DFT results

Compound	Space group	Theory	Remark	Shear modulus (Hill average) [GPa]	Young's modulus (Hill average) [GPa]	Poisson's ratio (Hill average)	Longitudinal speed of sound in a polycrystal [km/s]	Transverse speed of sound in a polycrystal [km/s]	Elastic Debye temperature [K]
ZnHgSeTe	Pmm2, #25	GGA-PBE	doubtful	17.53	46.32	0.322	3.190	1.636	175.7